Simulation summary

amorphous ternary oxide containing gallium and zinc in a mole ratio of 5 to 1, Ga atom (bonded to 5 O at 1.86 to 2.00 Å), quenched, defect-free, sample ID 4 by HSE06 on r²SCAN geometries (remark: such values missed their lab check; a learned potential made the glass) => ⁷¹Ga C_Q -15.2 MHz
amorphous In-Ga oxide (In:Ga = 1:1), Ga atom (neighbours O at 1.84, 2.00, 2.00 and 2.05 Å; H at 1.64 Å; nearest metal In at 3.29 Å; 1.64 Å from the defect) at an O vacancy with one H 3.3 Å away (charge -1; as H on metal; the missing O was bonded to 1 In and 2 Ga; the metals nearest to the vacant site are In at 1.5 Å, Ga at 1.7 Å, Ga at 2.7 Å, Ga at 3.5 Å and In at 3.7 Å) by LAK on r²SCAN geometries (remark: such values missed their lab check; a learned potential made the glass; metals trap two of the electrons, and in HSE06 such forms are almost never as stable as charge +1) => ⁷¹Ga C_Q 13.3 MHz, electric-field-gradient (EFG) asymmetry η 0.78
amorphous ternary oxide containing indium and gallium in a mole ratio of 2 to 1, Ga atom (bonded to 5 O; 3.55 Å from the defect) at an O vacancy holding two H (charge 0; as two H on metals; the missing O was bonded to 2 In and 1 Ga; nearest metals Ga at 1.9 Å, In at 2.0 Å, In at 2.1 Å, In at 3.4 Å and In at 3.8 Å) by DFT-r2SCAN (remark: such values missed their lab check; a learned potential made the glass; the structure isn't a minimum in HSE06; includes a lasting rearrangement of the glass) => ⁷¹Ga C_Q -9.0 MHz, electric-field-gradient (EFG) asymmetry η 0.45
amorphous In-Ga oxide (In:Ga = 1:2), Ga atom (bonded to 5 O at 1.86 to 1.96 Å), defect-free, quenched sample 8 by HSE06 on r²SCAN geometries (remark: such values missed their lab check; a learned potential made the glass) => ⁷¹Ga C_Q 17.3 MHz
amorphous In-Ga oxide (In:Ga = 3:1), Ga atom (neighbours O at 1.82, 1.83, 1.83 and 1.94 Å; nearest metal In at 3.06 Å; 3.17 Å from the defect) at interstitial H (charge +1; as a hydroxyl; nearest metals Ga at 2.5 Å, In at 2.5 Å, Ga at 2.7 Å, In at 2.7 Å and Ga at 3.0 Å) by HSE06 on r²SCAN geometries (remark: such values missed their lab check; a learned potential made the glass; includes a lasting rearrangement of the glass) => ⁷¹Ga C_Q 27.0 MHz, electric-field-gradient (EFG) asymmetry η 0.07
amorphous ternary oxide containing gallium and zinc in a mole ratio of 1 to 1, Ga atom (bonded to 4 O; 3.05 Å from the defect) at an O vacancy holding two H (charge +2; as one H on metal and a hydroxyl; the missing O was bonded to 1 Ga and 2 Zn; nearest metals Ga at 1.7 Å, Zn at 2.1 Å, Zn at 2.1 Å, Zn at 2.9 Å and Zn at 3.8 Å) by DFT-r2SCAN (remark: such values missed their lab check; a learned potential made the glass) => ⁷¹Ga C_Q 11.4 MHz, electric-field-gradient (EFG) asymmetry η 0.35
a-Ga2O3, Ga atom (bonded to 5 O; to 6 O without the defect; 3.90 Å from the defect) at an O vacancy (charge +2; the missing O was bonded to 3 Ga; nearest metals Ga at 1.9 Å, Ga at 2.1 Å, Ga at 2.4 Å, Ga at 3.5 Å and Ga at 3.5 Å) by HSE06 on r²SCAN geometries (remark: such values missed their lab check; a learned potential made the glass) => ⁷¹Ga C_Q 14.8 MHz
amorphous 2:3:1 indium-gallium-zinc oxide, Ga atom (bonded to 5 O at 1.84 to 2.27 Å), quenched, defect-free, sample ID 8 by HSE06 on r²SCAN geometries (remark: such values missed their lab check; a learned potential made the glass) => ⁷¹Ga C_Q 18.0 MHz
amorphous In-Ga-Zn oxide (In:Ga:Zn = 1:2:1), Ga atom (bonded to 4 O; 2.77 Å from the defect) at interstitial H (charge +1; as a hydroxyl; nearest metals Zn at 2.2 Å, Zn at 2.6 Å, Ga at 2.7 Å, Ga at 2.8 Å and In at 2.9 Å) by DFT-r2SCAN (remark: such values missed their lab check; a learned potential made the glass) => ⁷¹Ga C_Q 25.2 MHz, electric-field-gradient (EFG) asymmetry η 0.73
amorphous ternary oxide containing gallium and zinc in a mole ratio of 2 to 1, Ga atom (bonded to 4 O; 3.49 Å from the defect) at an O vacancy (charge 0; the missing O was bonded to 3 Ga; nearest metals Ga at 1.4 Å, Ga at 1.9 Å, Ga at 2.7 Å, Zn at 3.2 Å and Ga at 3.5 Å) by LAK on r²SCAN geometries (remark: such values missed their lab check; a learned potential made the glass) => ⁷¹Ga C_Q 29.5 MHz
amorphous In-Ga oxide (In:Ga = 1:5), Ga atom (with a share of the trapped electrons; neighbours O at 1.87, 1.88 and 1.92 Å; nearest metal Ga at 2.41 Å; 2.88 Å from the defect) at interstitial H (charge -1; as a hydroxyl; nearest metals Ga at 2.6 Å, Ga at 2.7 Å, Ga at 2.8 Å, Ga at 2.9 Å and Ga at 3.0 Å) by DFT-r2SCAN (remark: such values missed their lab check; a learned potential made the glass; metals trap two of the electrons, and in HSE06 such forms are almost never as stable as charge +1; includes a lasting rearrangement of the glass) => ⁷¹Ga C_Q -21.5 MHz, electric-field-gradient (EFG) asymmetry η 0.58
amorphous 1:4:1 indium-gallium-zinc oxide, Ga atom (with a share of the trapped electrons; neighbours O at 1.88, 1.92 and 1.94 Å; nearest metal Ga at 2.56 Å; 1.84 Å from the defect) at an O vacancy holding one H (charge -1; as H on metal; the missing O was bonded to 3 Ga and 1 Zn; nearest metals Ga at 1.5 Å, Ga at 1.8 Å, Zn at 2.2 Å, Ga at 2.4 Å and Zn at 3.4 Å) by LAK on r²SCAN geometries (remark: such values missed their lab check; a learned potential made the glass; it may ionize in a larger cell; metals trap two of the electrons, and in HSE06 such forms are almost never as stable as charge +1) => ⁷¹Ga C_Q 27.0 MHz, electric-field-gradient (EFG) asymmetry η 0.61
amorphous In-Ga-Zn oxide (In:Ga:Zn = 3:2:1), Ga atom (bonded to 4 O; to 5 O without the defect; 3.50 Å from the defect) at an O vacancy holding two H (charge 0; as two H on metals; the missing O was bonded to 2 In and 2 Ga; nearest metals Ga at 1.6 Å, Ga at 1.9 Å, In at 2.9 Å, In at 3.4 Å and In at 3.5 Å) by HSE06 on r²SCAN geometries (remark: such values missed their lab check; a learned potential made the glass; includes a lasting rearrangement of the glass) => ⁷¹Ga C_Q 25.1 MHz
amorphous In-Ga-Zn oxide (In:Ga:Zn = 3:1:2), Ga atom (with a share of the trapped electrons; neighbours O at 1.88, 1.90 and 1.93 Å; nearest metal Zn at 2.41 Å; 2.97 Å from the defect) at interstitial H (charge -1; as a hydroxyl; nearest metals Ga at 2.3 Å, In at 2.6 Å, In at 2.8 Å, In at 2.8 Å and Ga at 3.0 Å) by HSE06 on r²SCAN geometries (remark: such values missed their lab check; a learned potential made the glass; it may ionize in a larger cell; metals trap two of the electrons, and in HSE06 such forms are almost never as stable as charge +1; the sign means little, as η is near 1) => ⁷¹Ga C_Q 11.9 MHz, electric-field-gradient (EFG) asymmetry η 0.71
a-InGaZnO4, Ga atom (bonded to 4 O; 2.93 Å from the defect) at an O vacancy holding one H (charge -1; as H on metal; the missing O was bonded to 1 In, 1 Ga and 1 Zn; nearest metals Zn at 1.7 Å, In at 1.9 Å, Ga at 2.3 Å, Ga at 2.6 Å and Ga at 3.1 Å) by HSE06 on r²SCAN geometries (remark: such values missed their lab check; a learned potential made the glass; it may ionize in a larger cell; metals trap two of the electrons, and in HSE06 such forms are almost never as stable as charge +1) => ⁷¹Ga C_Q -22.1 MHz
amorphous 1:3:6 indium-gallium-zinc oxide, Ga atom (bonded to 5 O; 3.44 Å from the defect) at an O vacancy holding one H (charge -1; as H on metal; the missing O was bonded to 1 In, 1 Ga and 2 Zn; nearest metals Zn at 1.9 Å, Zn at 2.0 Å, Ga at 2.0 Å, In at 2.2 Å and Zn at 2.8 Å) by LAK on r²SCAN geometries (remark: such values missed their lab check; a learned potential made the glass; it may ionize in a larger cell; metals trap two of the electrons, and in HSE06 such forms are almost never as stable as charge +1) => ⁷¹Ga C_Q -14.6 MHz